Calculated properties

r²SCAN run on an O vacancy with added NH near the interface of amorphous SiO2 on amorphous InGaZnO4 (model 2), 2.3 Å into the amorphous InGaZnO4 from interface 1 (remark: one site in one model; the defect moves or rebonds away from this site; an unsure charge correction; a lower structure may be missing; the passivant doesn't stay bonded at the defect; includes a wider rearrangement of the stack; not checked against measurements) finished: binding energy of NH relative to the isolated radical (Fermi energy at the a-InGaZnO4 valence-band maximum, positive if favourable) = 4.11 eV